| compound | symmetry | system | method | result |
|---|---|---|---|---|
| thorium titanate | #15 | ε_[010] = -1%, uniaxial | DFT-r2SCAN | E(ε) − E(0) 0.687 meV per atom; uniaxial stress (+ tensile, − compressive) -1.803 GPa |
| SnWSe4 | #187 | under biaxial strain of +2.4% in the (0001) plane | rev-vdW-DF2 | mean atomic volume 23.6 A^3/atom |